Simulation summary

At the EAM (force field) level, Ti2TaMoCo8 (P3m1) (remark: without LO-TO splitting) shows a top zone-centre optical mode of 403 cm^-1.
At the DFT (r2SCAN) level, rutile (titanium dioxide) (remark: doubtful) shows an electron band mass of 0.86 m0. As measured, TiO2 (anatase, I41/amd) has an electron mass of 1 m_e (single crystal).
At the revPBE level, Pt2Cu3Al5 (P4/mmm) (biaxially strained by -1.5% in the (001) plane) shows a density of states within about 0.2 eV of the Fermi energy of 0.277 states/eV per atom.
According to PBE+D3(BJ), Nb2Pt3SSe9 (P3m1) has an average volume per atom of 20.5 Å³/atom.